{"compound": "Mg5La2Sc", "space_group": "I4/mmm", "system": "(100) surface, 7.5 Å film", "method": "DFT-r2SCAN", "remark": "doubtful: the cell's symmetry or starting geometry may have kept it from a lower structure", "height difference between the highest and lowest nuclei in the film [angstrom]": 5.237}
{"compound": "K2HOBr", "space_group": "P21/m, No. 11", "system": "(100) face, 6.3 Å thick film", "method": "DFT-r2SCAN", "height difference between the highest and lowest nuclei in the film [angstrom]": 3.857, "shortest interatomic distance [angstrom]": 0.971}
{"compound": "β-SrHN", "system": "(001) face, 11.1 Å thick film", "method": "DFT-r2SCAN", "height difference between the highest and lowest nuclei in the film [angstrom]": 10.41, "shortest interatomic distance [angstrom]": 1.028}